r2SCAN on HSE06 geometries run on zinc blende Si0.5Ge0.5, niobium-on-silicon substitution, an ordered alloy, charge 0, spin 1/2, about D2d symmetry, nucleus: Nb with 4 Ge at 2.54 Å, part of the defect and with the most spin (remark: not checked against measurements) finished: eQV_zz/h of the ⁹³Nb nucleus = -40.5 MHz
r2SCAN+rVV10 run on m-ZrO2 (-111) slab in vacuum (P21/c, 6 cation layers), bare, with 1 Ta-for-Zr and 1 N-for-O substitutions per 44 Å² cell in the outermost cation layer (remark: this method missed its lab check) finished: Ta segregation energy relative to the central layer of the film, negative for favorable segregation = -0.388 eV per Ta
HSE06 run on amorphous HfO2 on amorphous In3GaZn2O8, Hf atom (bonded to 5 O at 1.96 to 2.07 Å; 2.3 Å from the defect's centre; 2.1 Å into the amorphous HfO2 from the interface) at an O vacancy with added 2 H (charge +4; at the interface) in a stack (remark: one small model of the interface; includes a wider rearrangement of the stack; the passivant doesn't stay bonded at the defect) finished: ground-state intrinsic atomic orbital charge q_IAO of Hf = 1.54 e
r2SCAN run on 3C polytype of SiC (F-43m) with selenium substituting for 6.25% of the carbon at a dopant density of 3.0×10²¹ cm⁻³, neutral dopants on a regular lattice, r2SCAN cell of the dopant-free crystal, SOC off (remark: not checked against measurements) finished: band velocity at the Fermi surface normalized to the undoped band's (corrected for the dopant array's band folding) = 1.02, spectral weight of the unfolded band at the Fermi surface = 76 %, relative Se weight in the band's Fermi-surface states = 5.1 %, Fermi-surface band character from the original atom on the dopant site, before substitution = 1.3 %
ωB97X-D3(BJ) run on intermediate in the gas-phase ligand-exchange reaction Ti(CH3)Cl3 + AlI3 → Ti(CH3)Cl2I + AlClI2, singlet, with both the reactant and the product bonds finished: d(Ti–Cl) for the bond broken by the reaction = 2.52 Å, bond order (Mayer) of the Ti–Cl bond broken on going from reactants to products = 0.54, d(Al–I) for the bond broken by the reaction = 2.58 Å, bond order (Mayer) of the Al–I bond broken on going from reactants to products = 0.72, distance between the Ti and I atoms that become bonded in the reaction = 2.75 Å, MBO of the Ti–I bond that forms in the reaction = 0.72
ωB97X-D3(BJ) run on TS of the protolysis Ta(OH)3I2(g) + H2O(g) → Ta(OH)4I(g) + HI(g), step 1 of the 2-step singlet mechanism finished: d(Ta–I) for the bond broken by the reaction = 3.70 Å, bond order (Mayer) of the Ta–I bond broken on going from reactants to products = 0.25, d(H–O) for the bond broken by the reaction = 1.01 Å, bond order (Mayer) of the H–O bond broken on going from reactants to products = 0.81, distance between the Ta and O atoms that become bonded in the reaction = 2.21 Å, MBO of the Ta–O bond that forms in the reaction = 0.48
RPBE on r2SCAN geometries run on ScAl [Pm-3m, cubic], tin diffusion by exchange with a vacancy, initial configuration Sn on Sc site plus V(Sc), ground-state pair has Sn shifted to the Al site (remark: the same calculation in r2SCAN missed its lab check; the whole cell distorts, so it may depend on the cell's size; may not be converged with the cell's size; an upper bound) finished: activation energy of diffusion at a fixed vacancy concentration = 0.82 eV
rev-vdW-DF2//r2SCAN+rVV10 run on Re(0001) with 1.0 O per nm² on its terrace, etch step *Re + *O → ReO(g) (the Re is an adatom, and takes O from the terrace), 1.05 nm² cell (remark: not checked against measurements; the open-shell product is less sure) finished: reaction energy with the separated products as the final state = 7.23 eV, product desorption energy = 6.15 eV, ΔE_des of the volatile product from its most stable adsorbed configuration located = 6.41 eV
r2SCAN run on amorphous In-Zn mixed oxide with a molar In-to-Zn ratio of 1:5, O atom (bonded to 5 Zn; to 4 Zn without the defect; 3.53 Å from the defect) at an O vacancy with one H 4.0 Å away (charge -1; as H on metal; the missing O was bonded to 4 Zn; the metals nearest to the vacant site are In at 1.9 Å, Zn at 2.0 Å, Zn at 2.0 Å, Zn at 2.0 Å and In at 3.2 Å) (remark: such values missed their lab check; a learned potential made the glass; it may ionize in a larger cell; metals trap two of the electrons, and in HSE06 such forms are almost never as stable as charge +1) finished: ¹⁷O quadrupolar coupling constant C_Q = -2.70 MHz, quadrupolar asymmetry parameter η_Q = 0.09
HSE06 run on 4H-silicon carbide, defect pair of a vanadium-on-silicon substitution and a missing silicon atom, most stable configuration of each charge state (remark: the spin is unsure; not checked against measurements) finished: algebraically smallest eigenvalue of P_ij, the elastic dipole tensor, in the -2 charge state with E_F at the valence-band edge (positive if the crystal expands) = 4.3 eV, intermediate principal double-force moment of the defect (elastic dipole, positive = expansive), charge -2, Fermi level at the top of the valence band = 6.0 eV, largest principal value of the elastic dipole tensor in charge state -2 with the Fermi level at the VBM (positive for lattice expansion) = 9.7 eV
HSE06 run on ordered Mg0.75Cd0.25Te [P-43m, cubic], vanadium-on-magnesium substitution, chemically ordered alloy (remark: this method missed its lab check on levels) finished: luminescence band width at room temperature for capture of an electron by the defect with charge +1 = 0.32 eV
rev-vdW-DF2 run on unpassivated Ge(100) reconstructed into asymmetric dimers with p(2×2) periodicity, band of the C-H stretch of CH3 bonded to N (the 3rd highest in wavenumber of 3 such; one mode per cell) at the reacting site after the step Hf(NMe2)4 → Hf(NMe2)3* + NMe2*, lateral cell size 1.3 nm² (remark: the product may have lower forms) finished: band position (harmonic approximation) = 2773 1/cm
HSE06 on r2SCAN geometries run on amorphous In-Zn oxide (In:Zn = 5:1), O atom (bonded to 4 In; 3.26 Å from the defect) at interstitial H (charge -1; as a hydroxyl; nearest metals In at 2.6 Å, In at 2.8 Å, In at 2.8 Å, In at 2.8 Å and In at 2.8 Å) (remark: such values missed their lab check; a learned potential made the glass; it may ionize in a larger cell; metals trap two of the electrons, and in HSE06 such forms are almost never as stable as charge +1; includes a lasting rearrangement of the glass) finished: ¹⁷O quadrupolar coupling constant C_Q = 2.55 MHz
r2SCAN+rVV10 run on adsorbate-free anatase TiO2(001), etch step *TiBr3 + HBr(g) → *TiBr3-Br + H (on 1 O), where Br is shared with Ti (HBr splitting its H-Br bond; once the site has reacted with 3 HBr), lateral cell area of 1.28 nm² (remark: the saddle covers only a later part of the step; the surface is metastable, as it has a lower form) finished: zero-point correction to the activation barrier (from an intermediate) = -0.12 eV, ΔZPE‡ (separated reactants → TS) = 0.03 eV
PBEsol on r2SCAN geometries run on monolayer MoS2 with 1.4 F per nm² added, recoil ejection of F from the surface, outermost F coordinated to 1 S of the surface, kicked straight out along the normal, lateral cell area 1.40 nm², 0 K (remark: not checked against measurements) finished: unrelaxed binding energy of F (cost of removal as a neutral atom, all atoms fixed) = 3.03 eV
DD-PBE0 on HSE06 geometries run on ordered Hf0.5Zr0.5O2 [Pc, monoclinic], defect pair of a titanium-on-hafnium substitution and an yttrium-on-hafnium substitution, polar orthorhombic phase, Hf and Zr in alternate (001) planes, charge 0, spin 1/2, about C1 symmetry, nucleus: Zr with 7 O at 2.03 to 2.29 Å, 2.27 Å from the atom with the most spin (remark: a lower, rearranged state exists) finished: Voronoi atomic spin population ρ = -0.005 electrons
LDA run on zinc blende AlN with Mg on 18.8% of the cation sites and compensating vacancies on 6.25% of the N sites, stress-free, one quasi-random Al39Mg9N45 cell (remark: not checked against measurements) finished: energy referenced to the wurtzite polymorph = 101.0 meV per formula unit
DD-PBE0 on HSE06 geometries run on wurtzite AlN [P63mc], Mg on Al's site next to Zn on Al's site, charge 0, spin 1, about Cs symmetry, nucleus: N with 3 Al at 1.86 to 1.89 Å and 1 Zn at 1.93 Å, 3.18 Å from the atom with the most spin, mean of 2 alike finished: isotropic hyperfine parameter A_iso of ¹⁴N = 2.21 MHz, nitrogen-14 anisotropic hyperfine parameter (A∥ − a)/2 = 2.58 MHz, C_Q(¹⁴N) = 1.36 MHz, Voronoi atomic spin population ρ = 0.135 electrons
ωB97X-D3(BJ) run on product complex of the gas-phase abstraction Pt(acac)2 + O → Pt(CH3C(O)CHC(CH2)O)(acac) + OH, triplet; acac: acetylacetonate finished: d(C–H) for the bond broken by the reaction = 5.55 Å, bond order (Mayer) of the C–H bond broken on going from reactants to products = 0.00, distance between the O and H atoms that become bonded in the reaction = 0.97 Å, MBO of the O–H bond that forms in the reaction = 0.95
BEEF-vdW on rev-vdW-DF2 geometries run on bare W(110), ordered monolayer of the phosphonic acid C6H2F5O3P (R-PO(OH)2 → RPO3H* + ½ H2, R = pentafluorophenyl), 4.04 molecules per nm², 2 per cell (remark: this kind of calculation missed its lab check; such changes were mostly too negative) finished: coating-induced work function change = -0.98 eV
transition-state theory with Eckart tunneling on ωB97M-V//ωB97X-D3(BJ) run on gas-phase reaction NbHCl4 + H2 → NbH2Cl3 + HCl (remark: this method missed its lab check on rates) finished: log10 per-collision reaction probability (HPL, 100 °C) = -20.6, log10 per-collision reaction probability (HPL, 200 °C) = -16.9, log10 per-collision reaction probability (HPL, 300 °C) = -14.5, log10 per-collision reaction probability (HPL, 400 °C) = -12.8
LAK on r2SCAN geometries run on cubic ZnS:Br (F-43m) with Br_S on 1.56% of S sites, 4.0×10²⁰ cm⁻³, neutral dopants on a regular lattice, r2SCAN cell of the dopant-free crystal, SOC off (remark: not checked against measurements) finished: band velocity at the Fermi surface normalized to the undoped band's (corrected for the dopant array's band folding) = 0.99, spectral weight of the unfolded band at the Fermi surface = 97 %, relative Br weight in the band's Fermi-surface states = 1.1 %, Fermi-surface band character from the original atom on the dopant site, before substitution = 0.9 %
ωB97X-D3(BJ) run on gas-phase formation of WH4Cl2 and BH2Cl from WH3Cl3 and BH3 via ligand exchange finished: ΔS_r(T = 298 K, P = 1 bar) = 25.7 J/(mol K), zero-point energy correction to the reaction enthalpy = 1.7 kJ mol⁻¹
HSE06 run on monoclinic hafnium oxide, defect pair of a missing hafnium atom and hydrogen in an interstitial position, spin state with total moment 0 μB for defect charge +1 and 1 μB for defect charge 0, metastable form of the defect at charge 0 finished: (+/0) charge transition level above the VBM = 1.66 eV, (+/0) charge transition level below the CBM = 4.06 eV
HSE06 run on β-silicon nitride [P63/m, hexagonal], defect pair of a carbon-on-nitrogen substitution and antisite silicon on the nitrogen sublattice, charge -1, spin 1/2, on the N site with 3 Si at a mean 1.73 Å and the N site with 3 Si at a mean 1.73 Å, about C1 symmetry, nucleus: Si with 1 C at 1.95 Å and 3 Si at 2.11 to 2.19 Å, part of the defect, 2.11 Å from the atom with the most spin (remark: this charge is never the stable one; the isotropic part lacks core polarization) finished: ²⁹Si HFC A_xx (principal value of smallest magnitude) = -34.2 MHz, ²⁹Si hyperfine parameter A_2 (principal values ordered by magnitude) = -41.7 MHz, largest-magnitude principal value of the ²⁹Si hyperfine tensor = -64.4 MHz
r2SCAN run on cobalt disilicide [Fm-3m, cubic], isolated 1.13 nm thick (110) slab, thickness: 6 atomic layers, top-side adsorbate: ordered N at 5 atoms/nm², temperature: 300 K, transport direction: [1-10] (remark: not checked against measurements; the adsorbed layer is unstable against desorbing as molecules) finished: width-normalised ballistic conductance for a chemical potential shift of -0.2 eV = 8.35 G₀/nm, width-normalised ballistic conductance for a chemical potential shift of -0.1 eV = 7.69 G₀/nm, width-normalised ballistic conductance for a chemical potential shift of +0.1 eV = 7.20 G₀/nm, width-normalised ballistic conductance for a chemical potential shift of +0.2 eV = 8.01 G₀/nm
r2SCAN + Kubo-Greenwood on PBEsol geometries run on molybdenum [Im-3m, cubic], Cu randomly substituted for Mo, N_defects/N_sites = 12.0/100, static ions, directional average finished: residual resistivity ρ_0 = 56.0 uOhm cm, residual resistivity per unit defect concentration = 4.7 μΩ cm per % of sites
transition-state theory on RPBE with r2SCAN+rVV10's prefactor run on single Sb atom adsorbed at the B step edge (triangular microfacet) of Cu(111) (remark: the same calculation in r2SCAN+rVV10 missed its lab check on barriers; the prefactor is assumed, and may be tenfold off; only a scale, as the barrier is under 3 kT) finished: Γ_ex per path for step descent at 25 °C = 7.7e+11 s⁻¹, Γ_ex per path for step descent at 100 °C = 8.9e+11 s⁻¹, Γ_ex per path for step descent at 250 °C = 1.1e+12 s⁻¹, Γ_ex per path for step descent at 400 °C = 1.2e+12 s⁻¹
r2SCAN with HSE06 band edges run on ordered Mg0.5Zn0.5O [Pmc21, orthorhombic], bismuth-on-magnesium substitution, ordered alloy, under the most favorable growth conditions for the defect, Δμ_Bi = 0 eV and Δμ_Mg = -3.81 eV relative to the elemental phases (remark: the host itself is unstable; the chemical potentials are unsure; not checked against measurements) finished: E_form at the VBM (q = +1) = -1.62 eV, defect formation energy with E_F halfway between the VBM and CBM = 0.31 eV
PBEsol on r2SCAN geometries run on ZrN [Fm-3m], Rh migration by the vacancy mechanism, on N's site, paired with a vacancy of N (remark: the same calculation in r2SCAN missed its lab check) finished: activation energy of diffusion at a fixed vacancy concentration = 3.28 eV
RPBE on r2SCAN geometries run on Re on Ta's site in amorphous Ta4N, mean over sites (remark: not checked against measurements; a learned potential made the glass; some hops differ from the host atom's; sites were chosen for an easy hop of the host's atom) finished: vacancy binding energy, E_b, with a neighbouring Ta vacancy (positive if attractive) = -0.25 eV, excess activation energy of vacancy-mediated hopping over Ta's own (hop barrier difference less vacancy binding) = 1.05 eV
rev-vdW-DF2 run on single Ga-for-Si substitution 2.3 Å deep in the Mo/Si-terminated (110) slab of tetragonal MoSi2 (remark: this method missed its lab check on pure metals) finished: reaction energy of Ga-for-Si substitution by GaH3 gas, with 3/2 H2(g) and solid Si as by-products = -0.77 eV, segregation energy E_seg with respect to the same type of site at a depth of 4.5 Å (negative if this site is favoured) = 0.10 eV